{"compound": "FeNi2Pt8", "space_group": "C2/m", "method": "r²SCAN", "saturation magnetisation μ_0M_s [T]": 0.59, "spin polarization P at the Fermi energy [%]": -35}
{"compound": "Ba2 Hf1 O6 Rh1", "space_group": "Fm-3m", "method": "r²SCAN", "Curie temperature T_C [K]": 236, "magnetic transition temperature (MFA) [K]": 303, "Curie-Weiss temperature θ_CW [K]": 303, "total magnon bandwidth W_mag [meV]": 214}
{"compound": "Ag1 Al5 Se8", "space_group": "C2", "method": "r²SCAN", "energy separation between the two highest valence bands [eV]": 0.09}
{"compound": "Au2 Cu5 Ge1", "space_group": "I4/mmm", "method": "r²SCAN", "Ge 4p orbital occupancy per atom": 3.5, "centroid of the occupied Ge 4p PDOS (E_F = 0) [eV]": -4.31}